1. MgZn3O4 [P3m1], +2.25% uniaxial strain along [0001]: DFT-PBEsol volume 12 Å³/atom
2. potassium aluminum selenide KAlSe2 [I-42d, no. 122]: MS-PBEl mean electron effective mass 0.30 m_e